Simulation summary

| Crystal | Case | Theory | Remark | Result |
|---|---|---|---|---|
| near-interfacial O_i defect in the SiO2-on-4H-SiC(11-20) structure | 1.7 Å into the amorphous SiO2 from interface 1, bonded to 1 O + 1 Si at charge 0, bonded to 2 Si at charge -2, Fermi level at the VBM of 4H-SiC, against O2 molecules | HISS | one site in one model; its rebonding leaves an atom further out short of a bond; its depth differs with its charge; not checked against measurements | formation energy, charge state -1 1.43 eV; formation energy, charge state -2 3.72 eV |
| N(CH3)2-precovered Mo(110) (2.7 N(CH3)2 per nm²) with adsorbed CHOH | A = 1.12 nm² | optB88-vdW//rev-vdW-DF2 | the same calculation in rev-vdW-DF2 missed its lab check on clean surfaces | reaction energy to form it from the gases CH4, H2O and H2 0.97 eV |
| interface-adjacent H interstitial in the Al2SiO5/GaN(0001) heterostructure | 0.3 Å into the GaN from interface 2, the N face, (000-1), of GaN against Al2SiO5, bonded to 1 N at charge +1, bonded to 1 Si at charge -1, Fermi level at the VBM of GaN, against H2 molecules | HISS | one site in one model; the H stays a proton, with its electrons on the stack's own atoms; not checked against measurements | formation energy, charge state 0 1.51 eV |
| Te on Si's site near the interface of pseudomorphic Si0.75Ge0.25 on Si(001) | 2.1 Å into the Si0.75Ge0.25 from interface 1, at a site bonded to 4 Si, Fermi level at the VBM of Si0.75Ge0.25, against trigonal Te and Si | HSE06 hybrid DFT | one site in one model; includes a wider rearrangement of the stack; not checked against measurements | formation energy, charge state +2 1.04 eV; formation energy, charge state +1 1.55 eV; formation energy, charge state 0 2.28 eV |
| Ga_i near the a-Al2O3/a-InGa3Zn2O8 interface | 1.3 Å into the amorphous InGa3Zn2O8 from interface 1, bonded to 4 O at charge +3, bonded to 1 Ga + 3 O at charge +1, Fermi level at the VBM of amorphous InGa3Zn2O8, against α-Ga | HSE06 hybrid DFT | one site in one model; includes a wider rearrangement of the stack; the defect moves or rebonds away from this site; not converged with the cell's size; an unsure charge correction; a hybrid's energy for a metal is a doubtful reference; not checked against measurements | formation energy, charge state +3 -9.64 eV; formation energy, charge state +2 -5.07 eV; formation energy, charge state +1 -2.74 eV |
| PH adsorbed on Mo/Si-terminated tetragonal MoSi2(110) | - | optB88-vdW//rev-vdW-DF2 | the same calculation in rev-vdW-DF2 missed its lab check | ΔEf [PH3(g)/H2(g) reference] -1.15 eV |
| F on O's site in amorphous In-Ga-Zn oxide (In:Ga:Zn = 1:1:4) | at an O site originally bonded to Ga at 1.82 Å, Zn at 1.90 Å, Zn at 1.94 Å, Fermi level at the conduction band minimum, against ½F2 and ½O2 | HSE06 (relaxed in HSE06) | a learned potential made the glass; not checked against measurements; one site in one model | formation energy of the defect in the +1 charge state -0.55 eV |
| O vacancy near the interface in HfO2/SiO2/Si(001) | 0.8 Å into the amorphous SiO2 from interface 3, the second interface of SiO2 with HfO2, at a site bonded to 2 Hf + 1 Si, Fermi level at the VBM of Si, against O2 molecules | HISS | one site in one model; not converged with the cell's size; not checked against measurements | formation energy, charge state +2 5.52 eV |